Simulation summary

HISS gives a substitutional fluorine impurity (F_O) in amorphous In-Ga-Zn-O of composition In:Ga:Zn = 10:1:1 (mean across sites, EF at CBM, reservoirs ½F2 and ½O2) (remark: a learned potential made the glass; not checked against measurements; the sites that gave a value needn't be typical; some sites trap no further electrons; some of its traps are shallow in r2SCAN, and may ionise in a larger cell) a formation energy at charge -1 of 0.74 eV.
HSE06 hybrid DFT predicts that platinum replacing gallium (PtGa) in wurtzite GaN (global-minimum configuration found for each charge state) (remark: not checked against measurements) has an ε(+/0) − Ev of 1.03 eV, a rate of change with pressure of ET − EV for the (+1/0) level of 4 meV/GPa and a shift per unit pressure of the (+1/0) trap depth measured from the conduction band edge, EC − ET of 34 meV/GPa.
HSE06 hybrid DFT predicts that Mg2Ir5ZnB2 [P4/mbm, #127] (structure optimized with r2SCAN) has a ballistic conductance per unit area across the (001) plane of 0.831 ×10¹⁵ S/m², a ballistic conductance per unit area across the (100) plane of 0.412 ×10¹⁵ S/m², a ballistic conductance per unit area across the (110) plane of 0.386 ×10¹⁵ S/m², a ballistic conductance per unit area across the (101) plane of 0.807 ×10¹⁵ S/m² and a ballistic conductance per unit area across the (111) plane of 0.786 ×10¹⁵ S/m².
r2SCAN meta-GGA predicts that La on Si's site in a stack of amorphous SiO2 between Ru(0001) electrodes with 1.1 more O per nm² (in amorphous SiO2, 4.5 Å from the outermost electrode layer at interface 1, site with 4 O nearest neighbours, areal density 10.5×10¹³ cm⁻²) (remark: one site in one model; the defect moves or rebonds away from this site; includes another atom's leaving its site; includes a wider rearrangement of the stack; a lone defect's would differ; not checked against measurements) has a formation energy at the electrode's Fermi level (against double hcp La and Si) of -2.17 eV.